DFT results

Crystal, Symmetry, Functional, Result
intermetallic La2IrAl8, P4/mmm, r2SCAN, nearest neighbours (Ir–Al) 2.56 Å; nearest neighbours (Al–Al) 2.65 Å; nearest neighbours (La–Al) 3.10 Å
intermetallic BaMgRuGa2, P4/mmm, r2SCAN, nearest neighbours (Ru–Ga) 2.43 Å; nearest neighbours (Mg–Ru) 2.51 Å; nearest neighbours (Ba–Mg) 3.44 Å
Y6SiSe3S2, C2/m, r2SCAN, nearest neighbours (Y–Si) 2.76 Å; nearest neighbours (Y–S) 2.79 Å; nearest neighbours (Y–Se) 2.92 Å
intermetallic BaSrCa, P3m1, r2SCAN, nearest neighbours (Ba–Ba) 4.09 Å; nearest neighbours (Ca–Ca) 4.09 Å; nearest neighbours (Sr–Sr) 4.09 Å
TlSrPuCl6 (thallium strontium plutonium chloride), P-31c, r²SCAN+U, nearest neighbours (Pu–Cl) 2.74 Å; nearest neighbours (Sr–Cl) 2.90 Å; nearest neighbours (Tl–Cl) 3.23 Å
intermetallic Ag13Al5, Pm, r2SCAN, nearest neighbours (Ag–Al) 2.68 Å; nearest neighbours (Ag–Ag) 2.75 Å
Ba2Pd3SnSb4 (barium palladium tin antimonide), P-4m2, r²SCAN+rVV10, nearest neighbours (Pd–Sb) 2.67 Å; nearest neighbours (Sn–Sb) 2.88 Å; nearest neighbours (Ba–Sb) 3.59 Å
La2Zn5Si3, P4mm, r2SCAN, nearest neighbours (Si–Si) 2.37 Å; nearest neighbours (Zn–Si) 2.44 Å; nearest neighbours (Zn–Zn) 2.51 Å; nearest neighbours (La–Si) 3.23 Å
SrSc4Au5, P4/mmm, r2SCAN, nearest neighbours (Sc–Au) 2.84 Å; nearest neighbours (Sr–Au) 3.33 Å
YFe2B2 (yttrium iron boride), P-1, r2SCAN, nearest neighbours (B–B) 1.76 Å; nearest neighbours (Fe–B) 2.04 Å; nearest neighbours (Y–B) 2.68 Å
SrAgGa3, I4mm, r2SCAN, nearest neighbours (Ag–Ga) 2.61 Å; nearest neighbours (Ga–Ga) 2.65 Å; nearest neighbours (Sr–Ga) 3.33 Å
CsSrCu2Cl6 (cesium strontium copper chloride), P-1, r²SCAN+U+rVV10, nearest neighbours (Cu–Cl) 2.24 Å; nearest neighbours (Sr–Cl) 2.87 Å; nearest neighbours (Cs–Cl) 3.37 Å
Ba2Mn3O8 (barium manganese oxide), C2/m, r²SCAN+U, nearest neighbours (Mn–O) 1.88 Å; nearest neighbours (Ba–O) 2.50 Å
LaNiAuGe2 (lanthanum nickel gold germanide), P4/nmm, r2SCAN, nearest neighbours (Ni–Ge) 2.35 Å; nearest neighbours (Au–Ge) 2.67 Å; nearest neighbours (La–Ge) 3.22 Å
CrBr2Cl, C2/m, r²SCAN+U+rVV10, nearest neighbours (Cr–Cl) 2.36 Å; nearest neighbours (Cr–Br) 2.50 Å
TlCrRuO6 (thallium chromium ruthenium oxide), P312, r2SCAN, nearest neighbours (Cr–O) 1.90 Å; nearest neighbours (Ru–O) 1.94 Å; nearest neighbours (Tl–O) 2.28 Å
Ba2Zn4Ge3Si, P-4m2, r2SCAN, nearest neighbours (Zn–Ge) 2.59 Å; nearest neighbours (Zn–Si) 2.61 Å; nearest neighbours (Ba–Ge) 3.40 Å
intermetallic Ba3Sr2In2, R-3m, r2SCAN, nearest neighbours (Sr–In) 3.46 Å; nearest neighbours (Ba–In) 3.69 Å; nearest neighbours (Ba–Sr) 3.84 Å
La5Sb2Te2, Cmce, r²SCAN+rVV10, nearest neighbours (La–Te) 3.22 Å; nearest neighbours (La–Sb) 3.23 Å
C17H16N2S, P-1, r²SCAN+rVV10, nearest neighbours (C–H) 1.08 Å; nearest neighbours (C–N) 1.16 Å; nearest neighbours (C–C) 1.36 Å; nearest neighbours (C–S) 1.70 Å
RbCaAlS3, Cmcm, r²SCAN+rVV10, nearest neighbours (Al–S) 2.20 Å; nearest neighbours (Ca–S) 2.79 Å; nearest neighbours (Rb–S) 3.39 Å
Fr2PuF6 (francium plutonium fluoride), P-3m1, r²SCAN+U, nearest neighbours (Pu–F) 2.16 Å; nearest neighbours (Fr–F) 3.14 Å
BiPaTe4 (bismuth protactinium telluride), P2/m, r²SCAN+rVV10, nearest neighbours (Pa–Te) 2.97 Å; nearest neighbours (Bi–Te) 3.13 Å
K2CoAgH6 (potassium cobalt silver hydride), P-3m1, r2SCAN, nearest neighbours (Co–H) 1.56 Å; nearest neighbours (Ag–H) 2.11 Å; nearest neighbours (K–H) 2.77 Å